SnHf$_{2}$SSe$_{5}$ in P3m1, (0001) plane strained biaxially by +2% | rev-vdW-DF2 | hole mass (harmonic mean over directions) 0.590 m_e | energy relative to the unstrained cell 7.971 meV/atom | mean in-plane stress, positive in tension 2.527 GPa
powellite (MoCaO$_{4}$), [110]–[001] shear strain: +6.75% | WC (remark: doubtful) | hole mass (harmonic mean over directions) 2.093 m_e
Au$_{2}$BiLuBa$_{2}$Te$_{6}$ in C2/m | DFT (PBEsol) | hole mass (harmonic mean over directions) 0.352 m_e
Br in Cmce | rev-vdW-DF2 (remark: doubtful) | hole mass (harmonic mean over directions) 2.069 m_e
CaNaAs in F$\bar{4}$3m, using the NaCaP cell parameters | hybrid DFT (HSE06) (remark: doubtful) | hole mass (harmonic mean over directions) 2.412 m_e
MgSr$_{2}$Se$_{3}$ in P$\bar{3}$m1 | DFT (r2SCAN) | hole mass (harmonic mean over directions) 0.444 m_e | shear modulus (Hill average) 28.53 GPa | Young's modulus (Hill average) 72.04 GPa | elastic constant C11 82.33 GPa | elastic constant C12 35.08 GPa
Ta$_{2}$Mg$_{2}$O$_{7}$ in C2/m | DFT (r2SCAN) | hole mass (harmonic mean over directions) 1.567 m_e
SbGaCl$_{6}$ in C2 | DFT (PBEsol) | hole mass (harmonic mean over directions) 2.640 m_e
KRb3Li4Te4 in I4mm, -1.5% biaxial strain in the (001) plane, other dimensions held | N12 (remark: doubtful) | hole mass (harmonic mean over directions) 0.784 m_e
AgCs$_{2}$Br$_{7}$ in I4/mmm | DFT (r2SCAN) (remark: doubtful) | hole mass (harmonic mean over directions) 0.473 m_e
alpha-TeO$_{2}$, (001) plane strained biaxially by +1% | DFT (PBEsol) | hole mass (harmonic mean over directions) 1.921 m_e | median energy of the optical transitions 5.492 eV | energy relative to the unstrained cell 0.547 meV/atom | mean in-plane stress, positive in tension 0.896 GPa
C$_{14}$H$_{12}$N$_{2}$O$_{4}$ in P$\bar{1}$ | rVV10 (remark: doubtful) | hole mass (harmonic mean over directions) 3.995 m_e
HfMgO$_{3}$ in P4mm | r²SCAN+D3(BJ) (remark: doubtful) | hole mass (harmonic mean over directions) 1.718 m_e
Rh$_{4}$Zr$_{4}$SbAs$_{3}$ in P$\bar{4}$3m, uniaxial strain ∥ [001]: -2.25% | DFT (r2SCAN) | hole mass (harmonic mean over directions) 0.344 m_e | energy relative to the unstrained cell 4.761 meV/atom | uniaxial stress, positive in tension -3.514 GPa
C$_{7}$Br$_{9}$N in Fdd2 | HSE06+D3(BJ) (remark: doubtful) | hole mass (harmonic mean over directions) 3.254 m_e
Rb2AgCuTe2 in P-6m2, with the lattice vectors of K2AgCuTe2 | DFT (PBEsol) | hole mass (harmonic mean over directions) 0.146 m_e | shear modulus (Hill average) 21.00 GPa | Young's modulus (Hill average) 53.26 GPa | elastic constant C11 90.77 GPa | elastic constant C12 41.48 GPa
Ga$_{2}$BaSe$_{4}$ in Cccm, (010) plane strained biaxially by +1.5% | DFT (PBEsol) | hole mass (harmonic mean over directions) 0.564 m_e | energy relative to the unstrained cell 2.358 meV/atom | mean in-plane stress, positive in tension 0.898 GPa
In$_{2}$S$_{3}$ in Cc | PBEsol+D3 | hole mass (harmonic mean over directions) 1.034 m_e
PbGe$_{3}$Se$_{2}$Te$_{2}$ in Fmm2, using the Sn$_{3}$PbSe$_{2}$Te$_{2}$ cell parameters | DFT (r2SCAN) | hole mass (harmonic mean over directions) 0.171 m_e
CaSbO$_{3}$ in R$\bar{3}$, using the CaBiO$_{3}$ cell parameters | DFT (PBEsol) (remark: doubtful) | hole mass (harmonic mean over directions) 1.552 m_e
PbGe2Cl6 in C2/m, -1% uniaxial strain along [100] | rev-vdW-DF2 | hole mass (harmonic mean over directions) 3.055 m_e
C$_{4}$H$_{8}$N$_{3}$O$_{4}$P in P1, under 3 GPa | r²SCAN+D3(BJ) (remark: doubtful) | hole mass (harmonic mean over directions) 3.432 m_e
CaSr$_{2}$BaS$_{4}$ in Cmmm, (001) plane strained biaxially by -3% | TPSS | hole mass (harmonic mean over directions) 0.538 m_e
orthorhombic perovskite ZnGeO$_{3}$ | r²SCAN+D3(BJ) | hole mass (harmonic mean over directions) 3.300 m_e | median energy of the optical transitions 10.30 eV